Simulation summary

When GaSb (F-43m) with Ge on 6.25% of the Sb sites (1.1×10²¹ cm⁻³) (periodic array of neutral dopants, at the undoped r2SCAN+rVV10 lattice, no spin-orbit coupling) is calculated with r²SCAN (remark: not checked against measurements), the shift of the valence band edge on doping (aligned at the host's cores) is 0.099 eV, the spectral weight kept by the valence band edge is 99 %, the share of the valence band edge on Ge is 4.1 %, the shift of the conduction band edge on doping (aligned at the host's cores) is 0.038 eV, the spectral weight kept by the conduction band edge is 99 % and the share of the conduction band edge on Ge is 3.2 %.